Calculated properties

We ran DFT-r2SCAN on VWN$_2$ (vanadium tungsten nitride) (No. 25) and found that its density of states within about 0.4 eV of the Fermi energy is 0.445 states/eV per atom. When TaW$_2$MoS$_8$ (tantalum tungsten molybdenum sulfide) (No. 25) is calculated with rVV10, the density of states within about 0.4 eV of the Fermi energy is 0.218 states/eV per atom. We ran WC on a neutral B-on-C antisite (site 1 of 3) in LiBC5 (Amm2) (28-atom cell) and found that its density of states within about 0.4 eV of the Fermi energy is 0.074 states/eV per atom. When NbMoAlC (niobium molybdenum aluminum carbide) (No. 187) is calculated with AM05, the density of states within about 0.4 eV of the Fermi energy is 0.470 states/eV per atom. When neutral germanium on the silicon site (next to 4 Ge) in Si$_4$CGe$_3$ (No. 38) (32-atom supercell) is calculated with DFT-PBEsol, the density of states within about 0.4 eV of the Fermi energy is 0.160 states/eV per atom. When a neutral manganese vacancy defect in CrMnO$_4$ (chromium manganese oxide) (No. 65) (24-atom supercell) is calculated with DFT-PBEsol, the density of states within about 0.4 eV of the Fermi energy is 0.400 states/eV per atom, the spin polarisation of the electronic states near the Fermi level is -30.63 %, the total magnetic moment per cell is 4.309 Bohr magnetons and the maximum local spin moment is 2.440 Bohr magnetons. When TaW$_5$Nb$_2$C$_6$ (tantalum tungsten niobium carbide) (No. 6) is calculated with DFT-PBE, the density of states within about 0.4 eV of the Fermi energy is 0.393 states/eV per atom and the ΔE$_{mix}$ vs. R3m Ta$_3$NbC$_3$ and R3m W$_3$NbC$_3$ is 5.594 meV/atom. When Bi substituting for S in SnPtSSe3 (P3m1) (1 in 4) is calculated with r2SCAN+D3(BJ) (remark: doubtful), the density of states within about 0.4 eV of the Fermi energy is 0.194 states/eV per atom.